With optB86b-vdW, we obtain for Sr2TiRuO6 in Fm-3m, no. 225 a formation energy of -2.75 eV per atom.
With PBEsol, we obtain for WCo2 in Fd-3m, no. 227 a formation energy of -0.03 eV per atom.
Calculations on BaCaZnSe3 in P1, no. 1 (P1 order with 61% unlike pairs) with MACE-MPA-0 (machine-learned potential) yield a formation energy of -1.55 eV per atom.
Calculations on PbPtO4 in P2/m with HSE06 (remark: doubtful: it includes the strain energy of another functional's geometry) yield a formation energy of -0.62 eV per atom.
Calculations on HfZr2STe5 in Cm, no. 8 with HSE06+D3(BJ) (remark: doubtful: it includes the strain energy of another functional's geometry) yield a formation energy of -1.13 eV per atom.
Calculations on In2Ga5P7 in R3m, no. 160 with PBEsol yield a formation energy of -0.32 eV per atom.
Calculations on Zr4FeNiSb2 in Pm, no. 6 with PBEsol yield a formation energy of -0.58 eV per atom.
Calculations on CdSc2SnO6 in R3, no. 146 with SevenNet-l3i5 (machine-learned potential) yield a formation energy of -2.45 eV per atom.
With OFR2, we obtain for Zr6CuSn in Pm-3, no. 200 a formation energy of -0.21 eV per atom.
With LDA, we obtain for In2CN2O2 in P63/mmc (remark: doubtful: it includes the strain energy of another functional's geometry) a formation energy of -0.88 eV per atom.
With LDA, we obtain for TlZn2I5 in C2 (remark: doubtful: it includes the strain energy of another functional's geometry) a formation energy of -0.76 eV per atom.
Calculations on MgSc3Se in Cmmm, no. 65 with r2SCAN yield a formation energy of -0.55 eV per atom.
Calculations on Pt2CuAl in P4/mmm, no. 123 with RPA@r2SCAN yield a formation energy of -0.73 eV per atom.
Calculations on baddeleyite-type TiO2 in P21/c with revTPSS (remark: doubtful: it includes the strain energy of another functional's geometry) yield a formation energy of -2.98 eV per atom. In the lab, TiO2 (orthorhombic) shows a formation enthalpy of -912 kJ/mol, or -3.15 eV/atom (293 K).
Calculations on BiGaO2S in P4mm, no. 99 with LDA yield a formation energy of -1.49 eV per atom.
Calculations on Cu4Al in I4/m, no. 87 with AM05 (remark: doubtful: it includes the strain energy of another functional's geometry) yield a formation energy of -0.16 eV per atom.